First-principles data

Q: What does r²SCAN give for AlNb3O9 (C2/c, monoclinic)?
A: The electronic contribution to the dielectric constant is 3.49, the wavenumber of the lowest optical phonon at the Γ point is 47 cm-1 and the max. Gamma-point phonon frequency (incl. LO/TO splitting) is 1000 cm-1.

Q: What does r²SCAN give for BaBi2O6 (P-31m, trigonal)?
A: The electronic contribution to the dielectric constant is 3.98.